Al2In2P3As (P3m1, #156), (11-20) surface plane, slab thickness = 10.1 Å
functional: CHGNet 0.3.0 (machine-learned potential)
specific surface energy: 0.28 J/m^2

Pt4Co5 (I4/mmm, #139), (110) surface plane, slab thickness = 11.1 Å
functional: MACE-MPA-0 (machine-learned potential)
specific surface energy: 1.83 J/m^2

Zn2BeSTe2 (P63mc, #186), (10-10) surface plane, slab thickness = 6.9 Å
functional: MACE-MPA-0 (machine-learned potential)
specific surface energy: 0.17 J/m^2

Zn2ZrY (Fm-3m, #225), (110) surface plane, slab thickness = 9.6 Å
functional: PET-MAD-S 1.6 (machine-learned potential)
specific surface energy: 1.36 J/m^2

AlCr4Te8 (F-43m, #216), (001) surface plane, slab thickness = 16.6 Å
functional: DFT-PBEsol
specific surface energy: 0.27 J/m^2

SnKBr3 (Cmcm, #63), (100) surface plane, slab thickness = 6.4 Å
functional: hybrid DFT (HSE06)
remark: doubtful: it includes the strain energy of another functional's geometry
specific surface energy: 0.17 J/m^2

InGaSSe (Pmn21), (100) surface, 5.8 Å film
functional: DFT-PBEsol
specific surface energy: 0.62 J/m^2

SrCa2Al (P4mm), (110) surface, 8.2 Å film
functional: r²SCAN+rVV10
specific surface energy: 0.62 J/m^2

AlCo3Si5 (C2/c, #15), (110) surface plane, slab thickness = 9.7 Å
functional: DFT (r2SCAN)
specific surface energy: 2.24 J/m^2

In3Y6O2 (I4/mmm, #139), (101) surface plane, slab thickness = 4.6 Å
functional: MACE-MPA-0 (machine-learned potential)
specific surface energy: 0.77 J/m^2

L21 InAu2Th, (110) surface plane, slab thickness = 12.5 Å
functional: rev-vdW-DF2
remark: doubtful: it includes the strain energy of another functional's geometry
specific surface energy: 1.19 J/m^2

ScTi2Ru3 (P4/mmm), (101) surface, 11.7 Å film
functional: DFT (r2SCAN)
specific surface energy: 2.69 J/m^2